DFT results

formula; system; theory; remark; free-energy increase ΔG at 25 °C between the two states identified by ωB97M-V as setting the barrier [kJ mol⁻¹]
the aqueous oxidation of the Si-Si bond of Si(OH)3-SiH3 (a cluster model of silicon) by H2O2; no further explicit waters, etchant at 1 mol/L, multistep oxidation; B3LYP-D4/C-PCM; this method missed its lab check; 124.1
aqueous cleavage of the Si-O bond of SiH2(SiH3)-OH (a cluster model of silicon) by HF2⁻; 3 additional explicit H₂O, etchant at 1 mol L⁻¹, associative reaction path; B3LYP-D4/C-PCM; this method missed its lab check; 60.3
Si-O bond-breaking step in PSG wet etching by water alone (cluster model SiF₃-OPO(OH)₂); in neat water with 3 additional explicit waters, associative route; B3LYP-D4/C-PCM; this method missed its lab check; 24.8
Si–Sn oxidation reaction between HO₂⁻ and the SiH₂(OH)–SnH₃ molecular cluster model of SiGeSn in aqueous solution; 1 M etchant, +3 explicit H2O, multi-step oxidation; B3LYP-D4/C-PCM; this method missed its lab check; 23.5